Computed values

formula  case  method  remark  result
amorphous In-Ga-Zn oxide (In:Ga:Zn = 5:1:6)  O atom (neighbours Ga at 1.83 Å (which has 4 O), In at 2.07 Å (5 O), In at 2.19 Å (6 O)), defect-free, quenched sample 2  LAK ΔSCF on r2SCAN geometries  not checked against measurements; a learned potential made the glass  core-level O 1s binding-energy shift (relative to its element's mean in the defect-free film) -0.04 eV
In-terminated InAs(001) capped with HfO2  O atom (bonded to 3 Hf at 2.13 to 2.40 Å and 1 In at 2.19 Å; 1.6 Å into the amorphous HfO2 from the interface) in a stack  PBEsol ΔSCF on HSE06 geometries  atoms' shifts narrowly missed their lab check; one small model of the interface  core-level O 1s binding-energy shift (relative to the mean line inside the amorphous HfO2) 0.07 eV; initial-state part of the O 1s shift (relative to the mean line inside the amorphous HfO2) 0.52 eV; final-state (screening) part of the O 1s shift (relative to the mean line inside the amorphous HfO2) -0.45 eV